DFT results

formula, symmetry, system, method, result
BaSrPt2Al2, Pmm2, 2 + 2 superlattice, r²SCAN, theoretical band gap 0.00 eV
Al3Ga3P4As2, Cm, 2/2 superlattice, PBEsol, theoretical band gap 1.25 eV
tungsten(IV) oxide, -, "atomically thin sheet, two monolayers stacked with a 180° twist, oxygen above tungsten", LDA, theoretical band gap 1.19 eV
BiTeF, P63mc, -, PBEsol, volume 26.8 Å³ per atom